Relaxed structures from a DFT study of O on S's site at the perfect screw dislocation in ZnS (F-43m)

They can include metastable forms and reference structures, such as a clean host or a free molecule. Learned potentials proposed many of the starting structures, and made any amorphous part.

The defect in the dipole's cell (OS287Zn288, charge -2), relaxed in r2SCAN:
576
Lattice="20.1315 -18.6379 1.9058 19.5898 18.6379 -1.9058 0 0 15.2456" pbc="T T T"
S 11.77 8.866 -0.853
Zn 24.983 6.634 -0.671
Zn 27.187 9.74 -0.742
S 22.782 5.851 -0.553
S 24.981 8.973 -0.598
Zn 13.963 9.641 -0.619
Zn 18.361 6.581 -0.527
S 18.364 8.913 -0.506
Zn 20.555 9.711 -0.496
S 13.99 11.953 -0.511
S 20.549 12.043 -0.361
Zn 16.151 12.778 -0.363
Zn 22.738 12.839 -0.413
S 22.694 15.169 -0.184
S 16.144 15.099 -0.1
Zn 18.301 15.912 -0.085
S 1.881 -0.376 0.178
Zn 4.058 0.433 0.222
Zn 37.167 0.357 0.278
Zn 11.913 -2.745 0.385
S 34.995 -0.447 0.382
S 8.466 -0.349 0.408
S 4.034 2.756 0.444
Zn 6.224 3.547 0.614
Zn 30.552 0.293 0.707
Zn 32.718 3.435 0.651
S 6.23 5.87 0.659
S 30.523 2.662 0.843
S 32.717 5.784 0.792
S 29.91 -3.561 0.866
Zn 8.44 6.623 0.882
Zn 29.725 -5.822 0.955
Zn 28.301 6.604 1.018
Zn 10.665 9.669 1.028
Zn 9.793 -5.763 1.131
S 10.657 2.675 1.062
S 28.292 8.948 1.136
Zn 10.634 0.352 1.151
Zn 26.096 3.525 1.222
S 12.864 5.758 1.151
S 26.088 5.867 1.219
S 7.591 -6.556 1.318
S 28.31 -0.265 1.329
Zn 12.871 3.431 1.271
Zn 15.064 6.543 1.306
S 15.071 8.867 1.301
Zn 23.865 9.741 1.322
S 9.802 -3.429 1.362
S 17.282 2.683 1.429
S 23.894 2.754 1.405
S 19.471 5.819 1.383
Zn 21.669 6.614 1.354
S 21.669 8.949 1.4
Zn 17.256 9.675 1.407
S 15.12 -0.459 1.548
Zn 19.478 3.486 1.456
S 17.258 12.002 1.54
S 23.858 12.076 1.47
Zn 5.286 -2.661 1.646
Zn 17.309 0.353 1.618
Zn 23.935 0.418 1.571
Zn 19.437 12.808 1.567
Zn 28.187 -2.518 1.685
S 21.738 -0.376 1.669
S 19.403 15.135 1.806
Zn 21.578 15.942 1.76
Zn 31.8 -2.82 1.876
S 19.661 -3.505 2.01
S 26.169 -3.459 2.03
Zn 15.244 -2.765 2.044
Zn 21.859 -2.698 1.989
S 5.167 -0.354 2.11
Zn 0.767 0.4 2.11
S 38.312 -0.405 2.15
Zn 19.75 -15.15 2.328
S 17.524 -6.635 2.33
S 24.148 -6.558 2.324
Zn 19.72 -5.831 2.258
S 13.073 -3.56 2.295
Zn 33.837 0.306 2.34
Zn 7.337 0.454 2.318
S 17.563 -15.946 2.383
S 19.753 -12.817 2.428
Zn 21.948 -12.016 2.435
S 21.953 -9.686 2.411
Zn 17.533 -8.966 2.438
Zn 26.377 -5.785 2.419
Zn 15.329 -12.088 2.536
Zn 24.157 -8.884 2.474
Zn 13.105 -5.875 2.546
S 33.836 2.66 2.529
S 7.337 2.769 2.531
S 15.334 -9.751 2.577
S 31.665 -0.497 2.558
S 28.574 -9.692 2.677
Zn 31.608 6.573 2.724
Zn 29.417 3.459 2.786
S 9.547 5.81 2.821
Zn 10.905 -8.922 2.868
S 30.821 -6.669 2.898
Zn 9.542 3.483 2.922
S 29.405 5.811 2.896
S 10.902 -6.583 2.989
Zn 11.759 6.556 3.033
S 11.763 8.874 2.967
S 27.198 2.766 3.121
Zn 24.977 6.642 3.132
Zn 27.187 9.741 3.066
S 11.801 -0.522 3.207
S 13.972 2.643 3.21
S 16.17 5.772 3.227
S 24.979 8.978 3.208
Zn 13.959 9.647 3.198
Zn 32.994 -5.892 3.285
Zn 6.469 -5.784 3.255
Zn 27.212 0.431 3.299
Zn 16.172 3.44 3.321
Zn 22.781 3.52 3.303
S 22.778 5.856 3.254
Zn 18.364 6.576 3.29
S 18.367 8.907 3.313
Zn 20.557 9.708 3.319
S 13.967 11.962 3.305
Zn 8.584 -2.618 3.424
Zn 13.982 0.305 3.412
S 20.585 2.725 3.371
Zn 22.739 12.839 3.402
S 6.416 -3.445 3.504
S 18.425 -0.416 3.548
S 25.019 -0.341 3.506
Zn 20.615 0.394 3.547
S 20.551 12.04 3.458
Zn 16.136 12.774 3.455
S 22.694 15.168 3.638
S 33.043 -3.597 3.656
Zn 35.169 -2.76 3.739
S 16.116 15.095 3.737
Zn 18.281 15.906 3.741
S 22.958 -3.465 3.928
Zn 18.527 -2.736 3.88
Zn 25.16 -2.644 3.946
S 16.35 -3.548 3.965
S 1.884 -0.376 3.994
Zn 4.061 0.433 4.036
Zn 37.178 0.359 4.089
S 20.871 -15.91 4.22
S 20.828 -6.595 4.179
Zn 16.409 -5.871 4.23
Zn 23.031 -5.791 4.204
Zn 11.915 -2.745 4.198
S 35.005 -0.447 4.193
S 8.466 -0.347 4.221
Zn 16.436 -15.191 4.31
Zn 23.058 -15.108 4.26
S 23.059 -12.781 4.344
Zn 18.637 -12.059 4.341
S 18.643 -9.726 4.342
Zn 20.842 -8.925 4.309
S 4.036 2.756 4.256
S 16.442 -12.852 4.427
S 25.264 -9.658 4.4
S 14.217 -6.654 4.439
S 27.487 -6.543 4.386
Zn 6.225 3.547 4.426
Zn 25.258 -11.983 4.456
Zn 14.221 -8.984 4.496
Zn 27.477 -8.867 4.549
Zn 32.715 3.435 4.465
S 6.23 5.869 4.471
S 29.828 -3.513 4.559
Zn 30.506 0.304 4.562
S 32.714 5.784 4.604
S 12.013 -9.722 4.742
Zn 29.726 -5.778 4.744
S 30.518 2.667 4.658
Zn 8.44 6.622 4.694
Zn 28.299 6.609 4.826
Zn 10.649 9.694 4.838
Zn 9.793 -5.762 4.941
S 10.657 2.679 4.876
S 28.292 8.952 4.944
Zn 10.635 0.355 4.964
Zn 26.078 3.55 5.023
S 12.859 5.772 4.97
S 26.082 5.884 5.022
S 7.591 -6.555 5.127
Zn 12.87 3.441 5.087
Zn 15.062 6.548 5.12
S 15.065 8.873 5.117
Zn 23.869 9.739 5.135
S 9.803 -3.429 5.173
S 28.321 -0.383 5.174
S 17.287 2.677 5.244
S 23.881 2.765 5.209
S 19.477 5.813 5.197
Zn 21.673 6.61 5.169
S 21.674 8.945 5.213
Zn 17.253 9.675 5.222
Zn 19.483 3.479 5.275
S 23.863 12.074 5.281
S 15.125 -0.463 5.362
Zn 17.315 0.347 5.436
Zn 23.896 0.434 5.391
S 17.248 12.001 5.356
Zn 19.428 12.806 5.381
Zn 5.286 -2.66 5.462
S 21.708 -0.375 5.47
Zn 31.77 -2.837 5.581
S 19.385 15.132 5.629
Zn 21.563 15.939 5.577
S 19.612 -3.516 5.806
Zn 21.789 -2.698 5.773
S 26.263 -3.437 5.89
Zn 15.25 -2.768 5.859
S 5.168 -0.353 5.925
Zn 0.764 0.396 5.924
S 38.308 -0.41 5.966
Zn 19.753 -15.15 6.14
S 17.514 -6.64 6.14
S 24.136 -6.559 6.138
Zn 19.709 -5.838 6.07
S 13.077 -3.56 6.107
Zn 28.463 -2.668 6.117
Zn 33.826 0.303 6.147
Zn 7.338 0.458 6.131
S 17.565 -15.946 6.193
S 19.753 -12.818 6.24
Zn 21.948 -12.017 6.248
S 21.95 -9.688 6.223
Zn 26.347 -5.763 6.243
Zn 15.325 -12.089 6.349
Zn 17.528 -8.97 6.25
Zn 24.154 -8.886 6.289
S 33.834 2.657 6.339
S 7.338 2.773 6.345
S 15.329 -9.753 6.389
Zn 13.106 -5.876 6.357
S 31.662 -0.511 6.364
S 28.569 -9.694 6.49
Zn 31.607 6.578 6.536
Zn 29.403 3.475 6.594
S 9.546 5.821 6.636
Zn 10.906 -8.921 6.678
S 30.788 -6.637 6.697
Zn 9.543 3.493 6.735
S 29.403 5.825 6.705
S 10.902 -6.582 6.8
Zn 11.751 6.59 6.848
S 11.743 8.916 6.786
S 27.18 2.803 6.908
Zn 24.98 6.639 6.949
Zn 27.189 9.741 6.879
S 11.803 -0.522 7.018
Zn 27.176 0.475 7.037
S 13.975 2.643 7.019
S 16.173 5.772 7.036
S 24.982 8.976 7.022
Zn 13.948 9.662 7.009
Zn 32.965 -5.88 7.104
Zn 6.472 -5.784 7.067
Zn 16.174 3.441 7.133
Zn 22.789 3.515 7.128
S 22.782 5.852 7.07
Zn 18.367 6.574 7.101
S 18.371 8.905 7.122
Zn 20.561 9.706 7.129
S 13.943 11.977 7.116
Zn 8.587 -2.617 7.235
Zn 13.984 0.304 7.223
S 20.591 2.719 7.189
Zn 22.742 12.836 7.211
S 6.42 -3.446 7.315
S 24.985 -0.341 7.29
S 20.555 12.036 7.265
Zn 16.118 12.779 7.266
S 18.433 -0.419 7.368
Zn 20.627 0.386 7.377
S 22.698 15.166 7.444
S 32.938 -3.58 7.453
Zn 35.091 -2.773 7.564
S 16.059 15.096 7.556
Zn 18.233 15.899 7.556
S 22.849 -3.484 7.7
Zn 18.538 -2.738 7.708
Zn 25.023 -2.666 7.676
S 16.356 -3.548 7.783
S 1.879 -0.378 7.809
Zn 4.056 0.433 7.849
Zn 37.163 0.35 7.901
S 20.87 -15.914 8.033
S 20.812 -6.607 7.991
Zn 16.41 -5.87 8.044
Zn 23.016 -5.798 8.022
Zn 11.917 -2.744 8.009
S 34.986 -0.452 8.004
S 8.468 -0.347 8.033
Zn 16.434 -15.195 8.12
Zn 23.057 -15.112 8.072
Zn 20.835 -8.932 8.123
S 4.036 2.757 8.07
S 16.439 -12.855 8.238
S 23.057 -12.785 8.156
Zn 18.635 -12.064 8.153
S 18.637 -9.732 8.154
S 25.256 -9.665 8.213
S 27.452 -6.558 8.19
S 29.61 -3.423 8.218
Zn 6.225 3.553 8.239
Zn 25.256 -11.988 8.268
Zn 14.221 -8.982 8.309
S 14.217 -6.652 8.251
Zn 32.714 3.442 8.274
S 6.234 5.877 8.284
Zn 27.467 -8.875 8.364
Zn 30.449 0.335 8.352
S 32.716 5.791 8.415
Zn 29.644 -5.721 8.507
S 30.515 2.694 8.461
Zn 8.442 6.643 8.51
S 12.013 -9.717 8.554
Zn 28.3 6.609 8.643
Zn 10.624 9.797 8.642
S 10.659 2.681 8.685
Zn 9.795 -5.762 8.753
Zn 10.636 0.357 8.774
Zn 26.09 3.538 8.847
S 12.863 5.773 8.767
S 26.086 5.878 8.839
S 28.293 8.954 8.758
S 7.593 -6.555 8.939
S 28.265 -0.305 8.889
Zn 12.871 3.443 8.892
Zn 15.063 6.554 8.926
S 15.068 8.878 8.918
Zn 23.87 9.738 8.947
S 9.805 -3.428 8.984
S 23.893 2.752 9.028
S 19.478 5.813 9.009
Zn 21.675 6.61 8.982
S 21.675 8.945 9.025
Zn 17.256 9.676 9.027
S 17.289 2.678 9.056
Zn 19.485 3.48 9.087
S 23.864 12.073 9.092
S 15.126 -0.463 9.174
Zn 17.316 0.348 9.249
Zn 23.938 0.411 9.223
S 17.253 12.002 9.153
Zn 19.432 12.804 9.184
Zn 31.626 -2.766 9.337
Zn 5.288 -2.66 9.27
S 21.734 -0.379 9.297
S 19.391 15.13 9.417
Zn 21.567 15.939 9.378
S 19.635 -3.511 9.635
S 26.045 -3.491 9.566
Zn 21.83 -2.703 9.624
Zn 15.251 -2.768 9.672
S 5.168 -0.354 9.736
Zn 0.752 0.392 9.736
S 38.293 -0.414 9.78
Zn 19.711 -5.835 9.886
S 13.078 -3.559 9.92
Zn 28.234 -2.601 9.894
Zn 33.802 0.304 9.949
Zn 7.338 0.458 9.941
S 17.56 -15.953 10.004
Zn 19.748 -15.156 9.951
S 21.943 -9.699 10.035
S 17.516 -6.638 9.954
S 24.117 -6.582 9.95
S 19.749 -12.825 10.051
Zn 21.944 -12.025 10.06
Zn 17.53 -8.968 10.063
Zn 24.145 -8.896 10.105
Zn 26.33 -5.749 10.05
S 31.621 -0.482 10.147
S 33.831 2.659 10.147
Zn 15.328 -12.087 10.161
S 15.331 -9.751 10.201
Zn 13.107 -5.875 10.169
S 7.338 2.773 10.155
S 28.569 -9.67 10.305
Zn 31.61 6.579 10.349
Zn 29.409 3.473 10.413
S 9.548 5.821 10.443
Zn 10.906 -8.92 10.491
S 30.722 -6.513 10.505
Zn 9.543 3.493 10.544
S 29.408 5.826 10.521
S 10.903 -6.58 10.612
Zn 11.754 6.592 10.637
S 11.751 8.914 10.552
S 27.196 2.787 10.731
Zn 27.189 9.741 10.692
S 11.804 -0.521 10.829
S 13.975 2.644 10.826
S 16.172 5.775 10.843
Zn 24.983 6.638 10.762
S 24.982 8.976 10.835
Zn 13.947 9.682 10.803
Zn 6.474 -5.785 10.878
Zn 32.93 -5.821 10.897
Zn 27.256 0.437 10.865
Zn 16.173 3.443 10.942
Zn 22.793 3.514 10.934
S 22.783 5.852 10.882
Zn 18.366 6.576 10.91
S 18.369 8.908 10.931
Zn 20.56 9.707 10.94
S 13.95 11.997 10.891
Zn 8.589 -2.617 11.045
Zn 13.984 0.306 11.033
S 20.594 2.721 11.001
Zn 22.742 12.836 11.021
S 6.421 -3.446 11.125
S 25.048 -0.362 11.117
S 20.554 12.038 11.073
Zn 16.125 12.787 11.061
S 18.436 -0.416 11.181
Zn 20.631 0.388 11.185
S 22.698 15.166 11.25
S 32.783 -3.543 11.252
S 16.082 15.109 11.303
Zn 18.254 15.907 11.337
Zn 34.964 -2.779 11.368
Zn 18.538 -2.736 11.52
Zn 25.169 -2.706 11.543
S 16.357 -3.547 11.596
S 22.928 -3.469 11.55
S 1.878 -0.379 11.616
Zn 37.139 0.341 11.712
Zn 4.055 0.432 11.658
S 20.866 -15.916 11.845
S 20.82 -6.601 11.805
Zn 23.024 -5.786 11.831
Zn 11.918 -2.744 11.822
S 34.957 -0.454 11.811
S 8.468 -0.348 11.842
Zn 16.432 -15.196 11.931
Zn 23.055 -15.109 11.884
Zn 20.839 -8.927 11.934
Zn 16.412 -5.869 11.856
S 4.034 2.755 11.88
S 16.441 -12.856 12.049
S 23.063 -12.78 11.968
Zn 18.636 -12.063 11.964
S 18.641 -9.73 11.966
S 25.278 -9.646 12.024
S 27.519 -6.488 11.993
Zn 6.223 3.549 12.049
Zn 25.263 -11.971 12.081
Zn 14.222 -8.98 12.12
S 14.219 -6.651 12.064
Zn 32.729 3.448 12.088
S 6.231 5.872 12.094
Zn 27.486 -8.807 12.175
Zn 28.598 -2.72 12.174
Zn 30.511 0.335 12.177
S 32.723 5.794 12.228
S 30.537 2.694 12.277
Zn 8.439 6.633 12.315
S 12.015 -9.716 12.366
Zn 29.75 -5.596 12.458
S 10.658 2.68 12.494
Zn 28.302 6.608 12.455
Zn 10.666 9.685 12.461
Zn 9.795 -5.762 12.565
Zn 10.635 0.356 12.584
S 12.86 5.773 12.568
S 28.294 8.952 12.571
S 28.35 -0.303 12.75
Zn 12.87 3.443 12.698
Zn 26.097 3.536 12.651
S 26.088 5.876 12.652
Zn 15.059 6.557 12.73
S 15.064 8.883 12.716
S 7.593 -6.555 12.752
S 9.806 -3.428 12.796
S 23.897 2.754 12.837
S 19.477 5.816 12.82
Zn 21.674 6.611 12.793
S 21.673 8.946 12.837
Zn 17.251 9.683 12.833
Zn 23.869 9.737 12.76
S 17.288 2.681 12.866
Zn 19.485 3.482 12.896
S 23.862 12.073 12.905
O 29.956 -3.793 12.962
S 15.127 -0.461 12.985
Zn 23.944 0.413 12.997
S 17.252 12.01 12.956
Zn 19.434 12.81 12.992
Zn 5.288 -2.662 13.079
S 21.74 -0.375 13.105
Zn 17.317 0.35 13.059
S 19.394 15.137 13.216
Zn 21.571 15.942 13.184
S 19.638 -3.509 13.446
S 26.36 -3.398 13.438
Zn 31.571 -2.96 13.416
Zn 21.827 -2.701 13.419
Zn 15.253 -2.766 13.485
S 5.168 -0.355 13.545
Zn 0.754 0.394 13.543
S 38.295 -0.41 13.583
Zn 19.715 -5.833 13.695
S 13.08 -3.558 13.732
S 17.554 -15.957 13.816
Zn 19.743 -15.156 13.762
S 21.958 -9.686 13.845
S 17.52 -6.636 13.767
S 24.159 -6.55 13.754
Zn 26.367 -5.681 13.822
Zn 33.799 0.273 13.774
Zn 7.337 0.454 13.751
S 19.753 -12.822 13.862
Zn 21.948 -12.015 13.869
Zn 17.533 -8.965 13.874
Zn 24.163 -8.872 13.907
Zn 15.333 -12.084 13.972
S 15.335 -9.749 14.013
Zn 13.108 -5.874 13.981
S 31.635 -0.554 13.982
S 33.828 2.64 13.964
S 7.336 2.769 13.966
S 28.577 -9.683 14.108
Zn 29.416 3.463 14.22
Zn 31.61 6.578 14.16
Zn 10.907 -8.92 14.303
S 30.834 -6.664 14.344
S 9.546 5.812 14.254
S 29.409 5.817 14.332
S 10.904 -6.58 14.425
Zn 9.541 3.485 14.355
S 27.196 2.784 14.546
Zn 11.761 6.551 14.462
S 11.8 -0.522 14.638
Zn 27.23 0.436 14.626
S 13.971 2.645 14.635
Zn 32.993 -5.88 14.739
Zn 6.471 -5.786 14.69
Zn 16.169 3.446 14.749
Zn 22.794 3.512 14.741
S 16.167 5.778 14.651
Zn 13.98 0.307 14.841
S 20.593 2.723 14.811
S 6.418 -3.447 14.936
Zn 8.586 -2.619 14.857
S 25.034 -0.342 14.924
S 18.438 -0.414 14.991
Zn 20.633 0.39 14.99
S 33.025 -3.593 15.114
Zn 35.144 -2.763 15.168
Zn 25.141 -2.678 15.229
S 22.941 -3.47 15.343
Zn 18.546 -2.733 15.334
S 16.363 -3.544 15.408
S 20.831 -6.597 15.613
Zn 23.037 -5.792 15.629
S 20.866 -15.914 15.654
Zn 16.426 -15.203 15.744
Zn 23.054 -15.11 15.694
Zn 20.843 -8.926 15.741
Zn 16.413 -5.867 15.668
S 23.059 -12.781 15.778
Zn 18.636 -12.063 15.774
S 18.644 -9.729 15.776
S 25.268 -9.656 15.833
S 27.491 -6.537 15.8
S 16.441 -12.86 15.861
Zn 25.258 -11.98 15.89
Zn 14.223 -8.98 15.931
S 14.22 -6.65 15.875
Zn 27.48 -8.857 15.977
S 12.015 -9.718 16.178
